First-principles data

r²SCAN predicts that defect chalcopyrite manganese gallium selenide has a density of 4.81 g/cm³, an energy above competing phases of -16 meV/atom and a cohesive energy of 3.51 eV/atom.
r²SCAN predicts that LaRh3PtB in #191 (face: (1 0 0)) has a surface energy of the lowest termination of (100) of 1.42 J/m².
r²SCAN predicts that CoRu7 in P-6m2 has a formation energy of 0.08 eV per atom.
HSE predicts that SiH in #164 has a theoretical least direct gap of 2.92 eV.
r²SCAN gives the (1 1 2) face of Ni2PdP in #82 (non-spin-polarized) a surface energy of 1.63 J/m².
r²SCAN predicts that the (0 1 0) face of FeCo6 in #12 has a work function of 4.87 eV.
GW (G₀W₀@HSE06) predicts that MgIn2SnN4 in #121 has a theoretical band gap of 1.66 eV.
r²SCAN gives FeIrO4 in Cmmm a volume of 10.5 Å³ per atom.